DFT results

CdS in P6$_3$/mmc, No. 194 | r²SCAN | ΔE$_f$: -0.73 eV atom⁻¹ [observed: CdS (α, wurtzite, P63mc): formation enthalpy = -34.5 kcal/mol (298 K)]
CsLiNi12Sb2O18 in Cm | r2SCAN+U | elastic shear modulus: 31 GPa | elastic modulus (E): 85 GPa
ThTe$_2$ in Pnma, No. 62 | r2SCAN+D4 | bulk modulus K: 67 GPa
ZnBe3Se4 in C2 | r2SCAN+rVV10 | magnetic moment per atom: 0.00 μ_B/atom
LiReN2 in P63/mmc | r²SCAN | magnetic moment per atom: 0.00 μ_B/atom
(01-18) 3R-NbS$_2$ surface | r2SCAN+D4 | γ$_{surf}$: 0.60 J/m²
Pt$_3$Ge$_2$ in Pnma, No. 62 | LDA | bulk modulus K: 205 GPa
Nb$_7$Mo$_2$C$_8$ in C2/m, No. 12 | r²SCAN | elastic shear modulus: 164 GPa | elastic modulus (E): 407 GPa
Hf4Hg3PbN2 in P-3m1 | r²SCAN | ΔE$_f$: -0.79 eV atom⁻¹
Ir$_2$TeS$_3$ in Pnma, No. 62 | r2SCAN+rVV10 | volumetric mass density: 8.90 g/cm³ | energy relative to the most stable decomposition products: 49 meV per atom | crystal binding energy relative to isolated atoms: 4.92 eV atom⁻¹
Cd$_2$(OH)$_2$ClF in Pmc2$_1$, No. 26 | r2SCAN+rVV10, without spin-orbit coupling, over all directions | electron effective mass m*: 0.38 m_e
Sr$_2$Mg$_2$Sb$_2$Te in R-3m, No. 166 | r2SCAN+rVV10 | bulk modulus K: 41 GPa